DFT results

Ge4TeSe3 [Pmn2_1] by DD-r2SCANH with spin-orbit coupling => excess of the least direct gap over the band gap by DD-r2SCANH 0.09 eV
MoTe6O6F30 [P-1] by DD-r2SCANH with spin-orbit coupling => excess of the least direct gap over the band gap by DD-r2SCANH 0.00 eV
Al6Ca2O11 [P4_2/mnm] by DD-r2SCANH => excess of the least direct gap over the band gap by DD-r2SCANH 0.00 eV
CsK7Si8 [Pa-3] by DD-r2SCANH with spin-orbit coupling => excess of the least direct gap over the band gap by DD-r2SCANH 0.02 eV